{"compound": "Al5N2PAs2", "space_group": "Cm", "method": "LDA", "remark": "doubtful", "conduction-band effective mass [m₀]": 0.36}